We ran PET-MAD (a learned potential, unrelaxed) on the boron impurity occupying silicon site 1 in plane 5, surrounded by 4 Si, at an amorphous Ti0.50Si0.50 contact on silicon (sample 23) and found that its E_seg (bulk → site) is -0.0193 eV. When In_Si at the a-Ti0.50(Si,Ge)0.50/Si0.5Ge0.5 contact (sample 7, plane 1, site 1, neighbours: 2 Ge, 2 Si) is calculated with r²SCAN (VASP, relaxed, spin orbit: False), the E_seg (bulk → site) is -0.558 eV, the electron Schottky barrier shift Δφ_Bn is 0.469 eV and the dopant-induced volume change ΔV is 10.6 Å3. When Sb for Si in plane 1 (site 4, with 2 Ti and 2 Si as neighbours) at a contact of amorphous Ti0.50Si0.50 on Si, sample 8 is calculated with HSE06 + spin-orbit coupling, the E_seg (bulk → site) is -1.80 eV and the electron Schottky barrier shift Δφ_Bn is -0.245 eV. When substitutional S on Si site 8 (9 Ti and 1 Si neighbors) in the film of the amorphous Ti0.50Si0.50/Si contact (sample 14) is calculated with r²SCAN (VASP, relaxed), the E_seg (bulk → site) is -2.59 eV, the electron Schottky barrier shift Δφ_Bn is 0.048 eV and the dopant-induced volume change ΔV is 2.23 Å3. We ran PET-MAD (a learned potential, unrelaxed) on the Sn dopant occupying Si site 4 in plane 2 of an amorphous Ni0.50Si0.50 contact to Si (1 Ni and 4 Si nearest neighbors, sample 2) and found that its E_seg (bulk → site) is 0.32 eV. We ran r²SCAN (VASP, relaxed, k points: 6, spin orbit: False) on the antimony impurity occupying silicon site 3 in plane 5, surrounded by 4 Si, at an amorphous Ni0.50Si0.50 contact on silicon (sample 4) and found that its E_seg (bulk → site) is -0.48 eV, its electron Schottky barrier shift Δφ_Bn is -1.24 eV and its dopant-induced volume change ΔV is 7.77 Å3. When the selenium atom replacing silicon at film site 6, with 4 titanium and 2 silicon neighbours, in wide sample 5 of an amorphous Ti0.50Si0.50 contact to silicon is calculated with r²SCAN (VASP, relaxed), the E_seg (bulk → site) is -1.92 eV, the electron Schottky barrier shift Δφ_Bn is 0.131 eV and the dopant-induced volume change ΔV is 0.787 Å3. We ran PET-MAD (a learned potential, unrelaxed) on the phosphorus impurity occupying silicon site 1 in plane 4, surrounded by 4 Si, at an amorphous Ti0.50Si0.50 contact on silicon (sample 3) and found that its E_seg (bulk → site) is 0.208 eV. We ran r²SCAN (VASP, relaxed, spin orbit: False) on the boron impurity occupying silicon site 1 in plane 2, surrounded by 4 Si, at an amorphous Hf0.50Si0.50 contact on silicon (sample 1) and found that its E_seg (bulk → site) is -0.667 eV, its electron Schottky barrier shift Δφ_Bn is 0.355 eV and its dopant-induced volume change ΔV is -10.9 Å3. When the arsenic impurity occupying silicon site 1 in plane 3, surrounded by 4 Si, at an amorphous Ti0.33Si0.67 contact on silicon (sample 3) is calculated with r²SCAN (our DFT code, unrelaxed), the E_seg (bulk → site) is -0.315 eV and the electron Schottky barrier shift Δφ_Bn is -0.755 eV. We ran HSE06 + spin-orbit coupling on Sb_Si at the a-Ti0.33(Si,Ge)0.67/Si0.5Ge0.5 contact (sample 4, plane 4, site 1, neighbours: 1 Ge, 3 Si) and found that its E_seg (bulk → site) is -0.372 eV and its electron Schottky barrier shift Δφ_Bn is -0.685 eV. When substitutional As on the Ge site coordinated by 1 Ti and 3 Ge (site 3) in an amorphous Ti0.50(Si,Ge)0.50 contact layer on Si0.5Ge0.5 (sample 11) is calculated with PET-MAD (a learned potential, unrelaxed), the E_seg (bulk → site) is -0.656 eV. When the gallium impurity occupying silicon site 1 in plane 2, surrounded by 4 Si, at an amorphous Ti0.50Si0.50 contact on silicon (sample 14) is calculated with r²SCAN (VASP, relaxed), the E_seg (bulk → site) is -0.841 eV, the electron Schottky barrier shift Δφ_Bn is 0.141 eV and the dopant-induced volume change ΔV is -0.976 Å3. When P for Ge in plane 1 (site 4, with 2 Ti, 1 Ge and 2 Si as neighbours) at a contact of amorphous Ti0.33(Si,Ge)0.67 on Si0.5Ge0.5, sample 4 is calculated with PET-MAD (a learned potential, unrelaxed), the E_seg (bulk → site) is -0.497 eV. We ran r²SCAN (VASP, relaxed, cutoff ev: 400) on C_Si at the a-Ti0.62(Si,Ge)0.38/Si0.5Ge0.5 contact (sample 3, plane 4, site 1, neighbours: 2 Ge, 2 Si) and found that its E_seg (bulk → site) is 0.129 eV, its electron Schottky barrier shift Δφ_Bn is -0.0764 eV and its dopant-induced volume change ΔV is -14.2 Å3. We ran HSE06 + spin-orbit coupling on the Al dopant occupying Si site 2 in plane 2 of an amorphous Ti0.50Si0.50 contact to Si (1 Ti and 4 Si nearest neighbors, sample 7) and found that its E_seg (bulk → site) is -1.06 eV and its electron Schottky barrier shift Δφ_Bn is 0.241 eV. We ran r²SCAN (VASP, relaxed) on Sn for Ge in plane 2 (site 5, with 3 Ge and 1 Si as neighbours) at a contact of amorphous Ti0.50(Si,Ge)0.50 on Si0.5Ge0.5, wide sample 9 and found that its E_seg (bulk → site) is -0.337 eV, its electron Schottky barrier shift Δφ_Bn is -0.0349 eV and its dopant-induced volume change ΔV is 6.22 Å3. When substitutional Al on Ge site 3 of plane 5, with 1 Ge and 3 Si nearest neighbors, in sample 4 of an amorphous Ti0.50(Si,Ge)0.50 contact to Si0.5Ge0.5 is calculated with HSE06 + spin-orbit coupling, the E_seg (bulk → site) is -0.463 eV and the electron Schottky barrier shift Δφ_Bn is 0.780 eV. We ran r²SCAN (VASP, relaxed) on B_i in the a-Ti0.50(Si,Ge)0.50 layer of a contact to Si0.5Ge0.5 (site 1, coordination 1 Ti + 1 Ge + 2 Si, sample 14) and found that its E_seg (bulk → site) is 0.804 eV, its electron Schottky barrier shift Δφ_Bn is 0.0743 eV and its dopant-induced volume change ΔV is 5.57 Å3. We ran r²SCAN (VASP, relaxed, force limit: 0.01, spin orbit: False) on the Sn dopant occupying Si site 4 in plane 2 of an amorphous Ti0.50Si0.50 contact to Si (1 Ti and 4 Si nearest neighbors, sample 15) and found that its E_seg (bulk → site) is -0.219 eV, its electron Schottky barrier shift Δφ_Bn is -0.0346 eV and its dopant-induced volume change ΔV is 9.10 Å3. When the P dopant occupying Si site 4 in plane 2 of an amorphous Ni0.50Si0.50 contact to Si (1 Ni and 4 Si nearest neighbors, sample 2) is calculated with r²SCAN (our DFT code, unrelaxed), the E_seg (bulk → site) is -0.504 eV and the electron Schottky barrier shift Δφ_Bn is -0.394 eV. We ran PET-MAD (a learned potential, unrelaxed) on the S-doped a-Ti0.50(Si,Ge)0.50/Si0.5Ge0.5 contact (wide sample 3, dopant on Si site 3 in plane 4, coordination: 2 Ge + 2 Si) and found that its E_seg (bulk → site) is -0.563 eV. We ran PET-MAD (a learned potential, unrelaxed) on the Ga-for-Si substitution on the amorphous side of the Ti0.50(Si,Ge)0.50/Si0.5Ge0.5 junction (sample 4, site 11, local environment: 6 Ti, 1 Ge, 2 Si) and found that its E_seg (bulk → site) is 0.412 eV. When the Se-for-Si substitution on the amorphous side of the Ti0.50(Si,Ge)0.50/Si0.5Ge0.5 junction (sample 9, site 2, local environment: 2 Ti, 1 Ge, 3 Si) is calculated with PET-MAD (a learned potential, unrelaxed), the E_seg (bulk → site) is -1.06 eV. We ran r²SCAN (VASP, relaxed) on In in a void of the film (site 1, with 2 Ti and 8 Si as neighbours) at a contact of amorphous Ti0.50Si0.50 on Si, sample 10 and found that its E_seg (bulk → site) is -0.764 eV, its electron Schottky barrier shift Δφ_Bn is -0.0142 eV and its dopant-induced volume change ΔV is 6.86 Å3.